tetragonal BaGaAlS₄ (#125), neutral gallium interstitial, 28-atom supercell, referenced to the pure elements by DFT (LDA) => energy of formation 1.77 eV